Calculated properties

| compound | case | theory | remark | result |
|---|---|---|---|---|
| near-interface V_N in a pseudomorphic Al₀.₂₅Ga₀.₇₅N/GaN(0001) heterostructure | 6.1 Å into Al₀.₂₅Ga₀.₇₅N from interface 1, Ga-face GaN (0001) / Al₀.₂₅Ga₀.₇₅N, mixed 1 Al, 3 Ga coordination | HSE06 | one site in one model; this method missed its lab check | defect effective U parameter centered on charge state +2 -0.09 eV; defect effective U parameter centered on charge state +1 2.70 eV; defect effective U parameter centered on charge state 0 0.16 eV |
| nitrogen incorporated in place of oxygen in an amorphous InGaZnO₄ network quenched at 3 kelvin per picosecond | O site, original bond lengths 1.82 Å (Ga), 1.91 Å (Zn), 2.07 Å (In) | r2SCAN | a learned potential made the glass; not checked against measurements, and a related check on crystals missed; a single hole may be bound too weakly; one site in one model; in a larger cell the conduction band may take its electrons | effective electron correlation energy (U) 0.85 eV |
| O_i point defect near the interface of a-Al₂O₃ on a-InGa₃Zn₂O₈ | 6.4 Å into the amorphous InGa3Zn2O8 from interface 2, bonded to 1 O at charge +2, bonded to 1 Ga + 2 In + 1 Zn at charge -2 | HSE06 | one site in one model; the defect moves or rebonds away from this site; this method missed its lab check | defect effective U parameter centered on charge state +1 0.20 eV; defect effective U parameter centered on charge state 0 1.09 eV; defect effective U parameter centered on charge state -1 -1.20 eV |
| N-doped amorphous In-Zn-O (one N_O, In:Zn = 1:1) | at an O site with original bond lengths of 1.87 and 1.95 Å (Zn–O) and 2.03 Å (In–O) | r2SCAN | a learned potential made the glass; not checked against measurements, and a related check on crystals missed; a single hole may be bound too weakly; one site in one model | effective electron correlation energy (U) 0.62 eV |
| N on O's site in amorphous In-Ga-Zn oxide (In:Ga:Zn = 2:1:3) | at an O site originally bonded to Zn at 1.85 Å, Zn at 2.10 Å, In at 2.15 Å | HSE06 (relaxed in HSE06) | a learned potential made the glass; not checked against measurements, and a related check on crystals missed; one site in one model | effective electron correlation energy (U) -0.49 eV |
| a Ga vacancy near the interface of Al2O3 on GaN(0001) | 1.6 Å into the GaN from interface 2, the N face, (000-1), of GaN against Al2O3, at a site bonded to 4 N | TASK | one site in one model; the defect moves or rebonds away from this site; the same calculation in HSE06 missed its lab check | defect effective U parameter centered on charge state +2 0.57 eV; defect effective U parameter centered on charge state +1 -0.57 eV; defect effective U parameter centered on charge state 0 0.34 eV |
| C interstitial near the SiO₂/4H-SiC(112̄0) interface | a-SiO₂, distance to interface 1 = 2.2 Å, q = +2: bonds to 1 O + 1 Si, q = -2: bonds to 1 O + 2 Si | TASK | one site in one model; includes a wider rearrangement of the stack; not converged with the cell's size; the same calculation in HSE06 missed its lab check | defect effective U parameter centered on charge state -1 0.25 eV |
| a-InGaZnO (In:Ga:Zn = 1:4:1) with one O atom replaced by N | at an O site with original bond lengths of 1.83 and 1.87 Å (Ga–O) and 2.25 Å (In–O) | DD-PBE0 | a learned potential made the glass; not checked against measurements, and a related check on crystals missed; a single hole may be bound too weakly; one site in one model | effective electron correlation energy (U) 0.91 eV |
| self-trapped holes (a peroxide at charge +2) in amorphous In-Ga-Zn oxide (In:Ga:Zn = 4:2:3) | on atoms within a few Å of an O site at the top of the valence band, originally bonded to In at 2.10 Å, In at 2.11 Å, In at 2.17 Å, Zn at 2.34 Å | HSE06 | a learned potential made the glass; not checked against measurements, and a related check on crystals missed; a single hole may be bound too weakly; one site in one model | effective electron correlation energy (U) -0.47 eV |
| interstitial O₂ molecule in amorphous In-Ga-Zn oxide (In:Ga:Zn = 4:1:1) | averaged over sites neighbouring voids | r2SCAN | a learned potential made the glass; not checked against measurements, and a related check on crystals missed | effective electron correlation energy (U) 0.16 eV |
| interstitial H near the interface of Al2O3 on As-terminated In0.5Ga0.5As(001) | 0.3 Å into the amorphous Al2O3 from interface 2, the lower As-terminated (001) face of In0.5Ga0.5As against Al2O3, bonded to 1 O at charge +1, bonded to 2 Al at charge -1 | r2SCAN | one site in one model; includes a wider rearrangement of the stack; the H stays a proton, with its electrons on the stack's own atoms; its depth differs with its charge; the same calculation in HSE06 missed its lab check | defect effective U parameter centered on charge state 0 -0.59 eV |
| O vacancy near the interface of m-HfO₂(001) on a-SiO₂ | 0.6 Å from interface 1 in a-SiO₂, coordinated by 1 Hf and 1 Si | HISS | one site in one model; the same calculation in HSE06 missed its lab check | defect effective U parameter centered on charge state +1 -1.55 eV; defect effective U parameter centered on charge state 0 2.16 eV; defect effective U parameter centered on charge state -1 0.73 eV |